r²SCAN predicts that cubic Hf5ThN8 [#212] has a shear modulus of 90 GPa and an E of 237 GPa.
r²SCAN+rVV10 predicts that Zr6Te5 [Amm2] has a V/N of 24.6 Å^3/atom.
r²SCAN+rVV10 predicts that monoclinic Cu2TeSe2(001) [#5] has a γ_surf of 0.37 J/m^2.
r²SCAN gives triclinic RbGa4O4H3F8(01-1) [#1] a γ_surf of 0.48 J/m^2.
r²SCAN predicts that the neutral point defect Vac_O in trigonal LaIn5B6O18 [#147] (O-rich regime) has a ΔEf of 5.46 eV.
r²SCAN predicts that tetragonal Al2Ru3Co5 [#123] has a V/N of 12.3 Å^3/atom.
r²SCAN predicts that orthorhombic Au3CuPa2 [#69] (remark: the magnetic order is undecided) has a maximum local moment m_max of 0.84 μB.
In experiments on ScYO3 (phase not stated), the band gap is 5.8 eV (film, co-sputtered on Ge). DD-RSH-CAM with spin-orbit coupling predicts that perovskite ScYO3 has a calculated band gap of 7.73 eV.